Simulation summary

* La5YTe6 [C2/m, monoclinic]: r2SCAN+rVV10 plasma frequency 4.46 eV, rms Fermi velocity 6.06 ×10⁵ m/s, resistivity times mean free path 16.0 ×10⁻¹⁶ Ω m², lowest plasma frequency 4.36 eV, highest plasma frequency 4.58 eV, resistivity times mean free path along best axis 15.3 ×10⁻¹⁶ Ω m²
* Sc3TaAl8 [R3m, rhombohedral]: r2SCAN plasma frequency 2.64 eV, rms Fermi velocity 3.51 ×10⁵ m/s, resistivity times mean free path 25.7 ×10⁻¹⁶ Ω m², lowest plasma frequency 2.06 eV, highest plasma frequency 2.88 eV, resistivity times mean free path along best axis 21.6 ×10⁻¹⁶ Ω m²
* LiLu2Ir [Fm-3m, cubic]: r2SCAN plasma frequency 4.37 eV, rms Fermi velocity 5.72 ×10⁵ m/s, resistivity times mean free path 14.8 ×10⁻¹⁶ Ω m²
* Pd3AuBi8 [R-3, rhombohedral]: r2SCAN+rVV10 plasma frequency 3.91 eV, rms Fermi velocity 6.14 ×10⁵ m/s, resistivity times mean free path 21.0 ×10⁻¹⁶ Ω m², lowest plasma frequency 3.89 eV, highest plasma frequency 3.95 eV, resistivity times mean free path along best axis 21.0 ×10⁻¹⁶ Ω m²
* Ag2Au2Ga3 [C2/m, monoclinic]: r2SCAN plasma frequency 5.68 eV, rms Fermi velocity 9.48 ×10⁵ m/s, resistivity times mean free path 15.7 ×10⁻¹⁶ Ω m², lowest plasma frequency 4.23 eV, highest plasma frequency 6.88 eV, resistivity times mean free path along best axis 11.7 ×10⁻¹⁶ Ω m²
* Pd6CuAs [I4/mmm, tetragonal]: r2SCAN plasma frequency 4.10 eV, rms Fermi velocity 4.14 ×10⁵ m/s, resistivity times mean free path 13.6 ×10⁻¹⁶ Ω m², lowest plasma frequency 3.87 eV, highest plasma frequency 4.21 eV, resistivity times mean free path along best axis 12.1 ×10⁻¹⁶ Ω m²
* TbAu3Al7 [R-3c, rhombohedral]: r2SCAN plasma frequency 3.56 eV, rms Fermi velocity 7.01 ×10⁵ m/s, resistivity times mean free path 28.5 ×10⁻¹⁶ Ω m², lowest plasma frequency 2.13 eV, highest plasma frequency 4.10 eV, resistivity times mean free path along best axis 22.2 ×10⁻¹⁶ Ω m²
* V2Fe3Ge [P63/mmc]: r2SCAN plasma frequency 2.18 eV, rms Fermi velocity 1.60 ×10⁵ m/s, resistivity times mean free path 17.9 ×10⁻¹⁶ Ω m², lowest plasma frequency 2.07 eV, highest plasma frequency 2.24 eV, resistivity times mean free path along best axis 17.7 ×10⁻¹⁶ Ω m²
* Y6In2ON [Fm-3m, cubic]: r2SCAN plasma frequency 3.19 eV, rms Fermi velocity 4.20 ×10⁵ m/s, resistivity times mean free path 21.4 ×10⁻¹⁶ Ω m²
* Nb6Mo5Fe [Immm, orthorhombic]: r2SCAN plasma frequency 4.71 eV, rms Fermi velocity 4.95 ×10⁵ m/s, resistivity times mean free path 12.0 ×10⁻¹⁶ Ω m², lowest plasma frequency 4.09 eV, highest plasma frequency 5.38 eV, resistivity times mean free path along best axis 9.63 ×10⁻¹⁶ Ω m²
* Ti4AlSn [C2/m, monoclinic]: r2SCAN plasma frequency 3.43 eV, rms Fermi velocity 3.77 ×10⁵ m/s, resistivity times mean free path 17.1 ×10⁻¹⁶ Ω m², lowest plasma frequency 1.85 eV, highest plasma frequency 4.99 eV, resistivity times mean free path along best axis 9.00 ×10⁻¹⁶ Ω m²
* copper(I) hexafluoroarsenate (CuAsF6) [Fm-3m, cubic]: r2SCAN plasma frequency 0.66 eV, rms Fermi velocity 1.51 ×10⁵ m/s, resistivity times mean free path 245 ×10⁻¹⁶ Ω m²